We ran rev-vdW-DF2//r2SCAN+rVV10 on F-adsorbed cubic TaN(100) (θ = 20.8 F/nm², initially adsorbate-free surface) (0.77 nm² supercell) (remark: a rebuilt layer, which a real surface needn't reach; r2SCAN+rVV10's magnetism here may be an artefact; the slab may be too thin; the starting surface has a lower form) and found that its Φ is 5.95 eV and its Δφ vs. the unmodified surface is 2.43 eV.